At the DFT-PBEsol level, tungsten digermanide (P6222) shows a single-crystal elastic constant C33 of 374.0 GPa, a single-crystal elastic constant C44 of 101.0 GPa, a Hill-averaged Poisson ratio of 0.264, a vL (polycrystal) of 5.208 km s⁻¹, a transverse sound velocity vt of the polycrystalline aggregate of 2.948 km s⁻¹ and a Debye temperature from elastic wave velocities of 396.3 K. According to DFT-r2SCAN, RbAlBiH (R3m) has a single-crystal elastic constant C33 of 41.23 GPa, a single-crystal elastic constant C44 of 12.00 GPa, a Hill-averaged Poisson ratio of 0.242, a vL (polycrystal) of 3.149 km s⁻¹, a transverse sound velocity vt of the polycrystalline aggregate of 1.837 km s⁻¹ and a Debye temperature from elastic wave velocities of 197.2 K.